| compound | symmetry | system | theory | remark | result |
|---|---|---|---|---|---|
| Sn at the bcc Mo Σ19(116)[1-10] STGB | - | occupying Mo lattice sites, 3.27 solutes per nm² | PBEsol + Landauer transport | the same calculation in r2SCAN missed its lab check on pure metals' clean boundaries; the solute changed the boundary's structure; may not be converged | additional specific resistance due to the solute 0.22 fΩ m²; specific resistance (resistance × area) 1.04 fΩ m²; mean electron reflection probability 57.0 %; ballistic Landauer conductance per unit area 0.5481 ×10¹⁵ S/m² |
| O vacancy near the interface of SiO<sub>2</sub> on Si<sub>0.75</sub>Ge<sub>0.25</sub>(001) at the in-plane lattice constant of Si | - | 2.0 Å into the amorphous SiO2 from interface 1, total charge 0, reaction: Si-Si + NH3 → Si-NH2 + H-Si | r²SCAN+rVV10 | one path at one site in one model; an end point may not be fully relaxed; may include a change elsewhere in the stack; more than one step, with one saddle converged; not checked against measurements | forward reaction barrier 0.91 eV |
| bixbyite In<sub>2</sub>O<sub>3</sub> | - | Ga on the In site complexed with N on the O site (Ga<sub>In</sub>–N<sub>O</sub>), charge +2, spin 1/2, on the In site with 6 O at a mean 2.19 Å, about C1 symmetry, nucleus: In with 6 O at 2.13 to 2.34 Å, 3.32 Å from the atom with the most spin | HSE06 | the isotropic part lacks core polarization | isotropic part of the ¹¹⁵In hyperfine interaction 77.3 MHz; anisotropic ¹¹⁵In hyperfine interaction constant b (A∥ = a + 2b) 7.68 MHz |
| wet-etch reaction in which aqueous HF<sub>2</sub>⁻ breaks the Si-Si bond of silicon modeled as a SiF<sub>3</sub>-SiH<sub>2</sub>F cluster | - | associative pathway, 3 additional explicit waters, etchant concentration 1 mol/L | ωB97M-V/SMD//B3LYP-D4 | this method missed its lab check | relative Gibbs energy of the pre-reactive complex (25 °C, separated reactants as zero) 24.5 kJ/mol; Gibbs energy of activation for TS1 measured from the separated reactants (Si-O formation and H transfer, 25 °C) 27.7 kJ/mol; G<sub>rel</sub> of the 1st intermediate (adduct, T = 25 °C, referenced to separated reactants) -8.9 kJ/mol; Gibbs energy of the second transition state relative to the separated reactants (Si-F forms, Si-O breaks and 3 H transfers, 25 °C) 16.3 kJ/mol; ΔG of the second intermediate vs. separated reactants (adduct, 25 °C) -29.6 kJ/mol; ΔG(TS3) vs. separated reactants (Si–F formation, H transfer, 25 °C) -12.7 kJ/mol |
| amorphous InGaZnO_x (In/Ga/Zn molar ratio 1/1/4) | - | O atom (bonded to 1 Ga and 3 Zn; 2.79 Å from the defect) at an O vacancy with one H 4.2 Å away (charge -1; as H on metal; the missing O was bonded to 1 In and 3 Zn; the metals nearest to the vacant site are Ga at 1.5 Å, In at 1.8 Å, Zn at 2.5 Å, Zn at 2.6 Å and Zn at 3.3 Å) | r2SCAN | such values missed their lab check; a learned potential made the glass; metals trap two of the electrons, and in HSE06 such forms are almost never as stable as charge +1 | ¹⁷O NMR quadrupolar coupling parameter C_Q 2.73 MHz; electric-field-gradient (EFG) asymmetry η 0.37 |
| quartz-type GeO<sub>2</sub> | - | Al on the Ge site complexed with Al on the Ge site (Al<sub>Ge</sub>–Al<sub>Ge</sub>), charge -1, spin 1/2, about C1 symmetry, nucleus: Ge with 4 O at 1.71 to 1.76 Å, 3.97 Å from the atom with the most spin | HSE06 | the isotropic part lacks core polarization | smallest-magnitude principal value of the ⁷³Ge hyperfine tensor 1.12 MHz; ⁷³Ge principal hyperfine coupling constant of intermediate magnitude 1.32 MHz; germanium-73 hyperfine interaction along the principal axis of strongest coupling 1.39 MHz |
| low-cristobalite SiO<sub>2</sub>(101) with 4.9 single silanol groups per square nanometre | - | reaction Sn-O-H* + HfCl4 → Sn-O-HfCl3* + HCl (next cycle's ligand exchange; following O-H* + SnCl4 → O-SnCl3* + HCl and then O-SnCl3* + H2O → O-SnCl2(OH)* + HCl and then O-SnCl2(OH)* + H2O → O-SnCl(OH)2* + HCl and then O-SnCl(OH)2* + H2O → O-Sn(OH)3* + HCl; the grafted Sn is bonded to one O and one OH of the surface), periodic surface cell, 1.63 nm² | transition-state theory on HSE06-D3(BJ)//r²SCAN+rVV10 | r2SCAN+rVV10 missed its lab check on barriers; a lower path may exist; the products lie above the transition state; the starting surface has a lower form | log10 k<sub>ads</sub>→TS (k in s⁻¹) at 100 °C 1.1; log10 k<sub>ads</sub>→TS (k in s⁻¹) at 200 °C 3.7; log10 k<sub>ads</sub>→TS (k in s⁻¹) at 300 °C 5.4; log10 k<sub>ads</sub>→TS (k in s⁻¹) at 400 °C 6.6 |
| zinc-blende GaAs | F-43m, #216 | antisite As on the Ga sublattice complexed with Mg on the Ga site (As<sub>Ga</sub>–Mg<sub>Ga</sub>), minimum-energy configuration at every charge state | r2SCAN | - | relaxation volume in charge state -1 with the Fermi level at the valence band maximum 18.0 Å³; relaxation volume for q = -1, E<sub>F</sub> at the CBM 0.3 Å³; minimum dE_f/dε over defect orientations for biaxial tensile strain in the (001) plane, q = -1, E<sub>F</sub> at the VBM -96 meV/%; biaxial strain coefficient of the defect formation energy ((001) plane, tensile positive), highest value over all orientations, charge state -1, Fermi energy at the valence-band edge -88 meV/%; strain derivative of the defect formation energy for uniaxial stress along [110] (tensile strain positive), charge state -1, E<sub>F</sub> at the VBM, minimum over defect orientations -65 meV/%; maximum strain derivative of the defect formation energy over orientations, uniaxial tension along [110], charge state -1, Fermi level at the VBM -21 meV/% |
| B4 ZnO | - | Ag on the Zn site complexed with Sn on the Zn site (Ag<sub>Zn</sub>–Sn<sub>Zn</sub>), charge +2, spin 1/2, about C1 symmetry, nucleus: O with 3 Zn at 1.98 Å and 1 Ag at 2.15 Å, 2.15 Å from the atom with the most spin | HSE06 | - | spin-up minus spin-down p occupation in the atom's PAW sphere 0.198 electrons |
| shorted Hf<sub>0.5</sub>Zr<sub>0.5</sub>O<sub>2</sub> FeCAP (Pca21 phase, (001) orientation) with RuAl(110) on both sides | - | 8 cation planes thick, ordered alloy, CsCl-type RuAl strained to fit the film, abrupt single-domain model, polarization counted from cubic fluorite, with 1/2 O removed and 1/2 N added for each outermost cation at its top interface, polarized toward the top interface | LDA on r²SCAN+rVV10 geometries | not checked against measurements | change in electron barrier height at the top interface relative to the stoichiometric interface -0.02 eV |
| gaseous In(tBu)2 | - | name: bis(tert-butyl)indium | G0W0@ωB97X-D3(BJ)//ωB97X-D3(BJ) | not checked against measurements | E<sub>B</sub> of occupied level 1 (numbered from the HOMO, degenerate levels grouped) 6.5 eV; E<sub>B</sub> of occupied level 2 (numbered from the HOMO, degenerate levels grouped) 7.5 eV; E<sub>B</sub> of occupied level 3 (numbered from the HOMO, degenerate levels grouped) 8.1 eV; E<sub>B</sub> of occupied level 4 (numbered from the HOMO, degenerate levels grouped) 10.5 eV; E<sub>B</sub> of occupied level 5 (numbered from the HOMO, degenerate levels grouped) 11.2 eV; E<sub>B</sub> of occupied level 6 (numbered from the HOMO, degenerate levels grouped) 11.6 eV |
| amorphous In-Ga-Zn oxide (In:Ga:Zn = 2:3:1) | - | In atom (neighbours O at 2.07, 2.08, 2.09, 2.24, 2.25 and 2.41 Å; nearest metal Ga at 3.09 Å; 7.07 Å from the defect) at an O vacancy holding one H (charge 0; as H on metal; the missing O was bonded to 1 In and 2 Ga; nearest metals Ga at 1.7 Å, In at 2.2 Å, Ga at 2.4 Å, Ga at 3.4 Å and Ga at 3.8 Å) | HSE06 on r²SCAN geometries | not checked against measurements; a learned potential made the glass; this method's Ga and In couplings were 30 to 70% too small in two measured radicals; the isotropic part lacks core polarization; this form is never the stable one in HSE06 | isotropic part of the ¹¹⁵In hyperfine tensor 60.2 MHz; principal ¹¹⁵In hyperfine coupling constant of least magnitude 55.9 MHz; intermediate-magnitude principal value of the ¹¹⁵In hyperfine tensor 56.7 MHz; largest-magnitude principal value of the ¹¹⁵In hyperfine tensor 68.1 MHz |
| interstitial-type H defect near the interface of an orthorhombic HfO<sub>2</sub>(100) layer on non-crystalline SiO<sub>2</sub> | - | z = 0.9 Å into a-SiO<sub>2</sub> (z = 0 at interface 1), nearest bonded atoms 1 O at q = +1 and 1 Si at q = -1 | HSE06 | one site in one model | net spin magnetic moment in charge state -1 0.00 Bohr magnetons; shortest interatomic distance from the H atom to a bonded neighbour, Si, charge state -1 1.480 angstrom; IAO partial charge on H (charge state -1) -0.16 e |
| orthorhombic perovskite ZrPbO<sub>3</sub> | Pbam, #55 | Li interstitial defect (Li<sub>i</sub>) | r2SCAN | this charge state isn't settled | nearest-neighbour Li–O distance, charge state -1 1.97 angstrom |
| a-In-Zn-O (cation ratio In:Zn = 1:2) | - | O atom (bonded to 3 In and 1 Zn at 2.02 to 2.30 Å), defect-free, melt-quenched sample 3 | HSE06 on r²SCAN geometries | such values missed their lab check; a learned potential made the glass | ¹⁷O NMR quadrupolar coupling parameter C_Q 3.13 MHz |
| bare Ag(111) | - | ordered monolayer of the carboxylic acid C13H23F3O2 (R-COOH → RCOO* + ½ H2, R = 12,12,12-trifluorododecyl), 3.97 molecules per nm², 2 per cell | rev-vdW-DF2 | not checked against measurements | reaction energy per molecule relative to the uncoated surface and gas-phase molecules (negative = favorable) -1.21 eV; reaction energy per unit area relative to the uncoated surface and gas-phase molecules (negative = favorable) -4.8 eV/nm²; Φ<sub>bare</sub> 4.80 eV |
| CoSi<sub>2</sub> | Fm-3m, #225 | Re on the Co site (Re<sub>Co</sub>) | RPBE on r²SCAN geometries | not checked against measurements | solution energy of Re relative to bulk Re and bulk Co 2.25 eV |
| ferroelectric TaLiO<sub>3</sub> | - | Sr on the Ta site (Sr<sub>Ta</sub>) | DD-RSH-CAM | a further charge may be stable | highest stable charge state 3 e; lowest stable charge state -3 e |
| single palladium adatom on a bare AlN(10-10) surface | - | - | r²SCAN+rVV10 | this method missed its lab check on metal adatoms | adsorption energy relative to the free atom (negative = bound) -3.053 eV |
| interstitial O in a non-crystalline In-Ga-Zn mixed oxide (In:Ga:Zn = 4:2:3 by moles of metal) | - | averaged over sites | r²SCAN + transition-state theory | a learned potential made the glass; not checked against measurements; it may sooner change its charge at some sites; a lower hop is often missed | log₁₀ of the minimum-barrier hop rate (per s) of the spare O²⁻ ion, charge -2, at 100 °C 4.5; log₁₀ of the minimum-barrier hop rate (per s) of the spare O²⁻ ion, charge -2, at 250 °C 6.9; log₁₀ of the minimum-barrier hop rate (per s) of the spare O²⁻ ion, charge -2, at 400 °C 8.2 |
| Si–O bond scission in aqueous Si(GeH<sub>3</sub>)<sub>3</sub>-OH, a molecular model of SiGe, by H2O with the aid of H<sub>3</sub>PO<sub>4</sub> | - | microsolvated by 3 extra waters, 1 mol/L etchant, direct reaction without forming an adduct, not the most favorable path found | ωB97M-V/C-PCM//B3LYP-D4 | this method missed its lab check | ΔG‡ at 25 °C (maximum rise in G from the reactants or any prior minimum) 99.0 kJ/mol |
| •N≡Ga3 center near the SiO<sub>2</sub> interface with polar Al<sub>0.25</sub>Ga<sub>0.75</sub>N surfaces | - | 1.0 Å into the Al0.25Ga0.75N from interface 2, the N face, (000-1), of Al0.25Ga0.75N against SiO2, total charge 0, reaction: N-H + H′2 → N-H′ + HH′ | RPBE | one path at one site in one model; not checked against measurements | forward reaction barrier 3.52 eV; reverse activation energy 3.52 eV; energy of the final state relative to the initial state 0.00 eV |
| the aqueous cleavage of the B-O bond of BF2-OSi(OH)3 (a cluster model of borosilicate glass) by F⁻ with NH4⁺ | - | 3 further explicit waters, etchant at 1 mol/L, its parts already together, associative path | ωB97M-V/C-PCM//B3LYP-D4 | this method missed its lab check; no saddle was found, so a constrained structure stands in for it; in ωB97M-V/SMD it lies below a neighboring minimum, so is no barrier from that side | free energy of activation from the separated reactants to the first transition state at 25 °C (B–O bond formation with 2 hydrogen transfers) 6.1 kJ/mol |
| Sn-O bond breaking by HF(aq) in SnO modeled as a Sn(OH)-OSnOH cluster | - | microsolvated by 3 extra waters, 1 mol/L etchant, metal binds the entering ligand first | PBE0-D3(BJ)/SMD//B3LYP-D4 | this method missed its lab check; includes the metal's uptake of water; the metal may hold too few waters; forms with a further bridge, which can be much lower, were left out | relative Gibbs energy of the pre-reactive complex (25 °C, separated reactants as zero) -88.2 kJ/mol; ΔG‡(TS1) vs. separated reactants (Sn–F formation, 25 °C) -73.3 kJ/mol; relative Gibbs energy ΔG of the intermediate (bond uncleaved, incoming non-water group bound to the metal, 25 °C, separated reactants as zero) -109.3 kJ/mol; G(product complex) − G(separated reactants) at 25 °C -83.2 kJ/mol |